Simulation summary

Si substituting for Al (site 2 of 4) in GaAl7P8 (P-42m) (1 in 14) was studied in hybrid DFT (HSE06), where its calculated widest gap near the Fermi level equals 1.993 eV and its calculated gap between filled and empty levels equals 0.000 eV.

Within DD-RSH-CAM, a neutral vanadium vacancy defect (Va$_{V}$) in SrAlVO$_5$ (#15) (32-site supercell) (remark: doubtful) is found to have a calculated widest gap near the Fermi level of 2.366 eV.

When undoped InGaZnO4 (R-3m) is measured, the band gap is 3.5 eV (single crystal). Within DFT (r2SCAN), Rh substituting for Zn (RhZn) in indium gallium zinc oxide (#160) (substitution level 1/7) (remark: doubtful: the moment doesn't fit the electron count, so bands are partly filled on this k-mesh) is found to have a calculated widest gap near the Fermi level of 0.879 eV and a calculated gap between filled and empty levels of 0.000 eV.

Mn substituting for Ta (MnTa) in Ba$_2$LaTaO$_6$ (#148) (substitution level 1/4) was studied in DFT (r2SCAN), where its calculated widest gap near the Fermi level equals 3.117 eV and its calculated gap between filled and empty levels equals 0.000 eV.